First-principles data

bare amorphous HfO₂, recoil ejection of O from the surface, 1.19 nm² slab at 0 K, O launched at 11.13 eV along the outward normal from 1.21 Å below the top atom, 3 bonds to substrate Hf, single run
functional: r2SCAN molecular dynamics
remark: a learned potential made the glass
outward normal displacement of O at t = 4.74 fs: 0.54 Å
outward normal displacement of O at t = 10.08 fs: 1.07 Å
outward normal displacement of O at t = 15.48 fs: 1.50 Å
outward normal displacement of O at t = 23.62 fs: 2.01 Å
outward normal displacement of O at t = 34.92 fs: 2.57 Å
outward normal displacement of O at t = 45.81 fs: 3.02 Å